trigonal In6NP2As3 (P3m1, #156), under biaxial strain of +2% in the (0001) plane / N12 / energy relative to the unstrained structure 7.418 meV atom⁻¹ / average in-plane stress (σ_xx + σ_yy)/2 (tensile > 0) 2.433 GPa
trigonal HfZrS4 (hafnium zirconium sulfide) (P-3m1, #164), under biaxial strain of +1.5% in the (0001) plane / MACE-MPA-0+D3(BJ) (machine-learned potential) / energy relative to the unstrained structure 5.358 meV atom⁻¹ / average in-plane stress (σ_xx + σ_yy)/2 (tensile > 0) 2.529 GPa
rock salt zinc monoxide (Fm-3m, #225), under biaxial strain of +0.75% in the (110) plane / PET-OMAD-S (machine-learned potential) / energy relative to the unstrained structure 0.973 meV atom⁻¹ / average in-plane stress (σ_xx + σ_yy)/2 (tensile > 0) 2.138 GPa
monoclinic Rb2CaThO4 (rubidium calcium thorium oxide) (P2/m, #10), under biaxial strain of +1.2% in the (010) plane / MS1 / energy relative to the unstrained structure 2.067 meV atom⁻¹ / average in-plane stress (σ_xx + σ_yy)/2 (tensile > 0) 1.578 GPa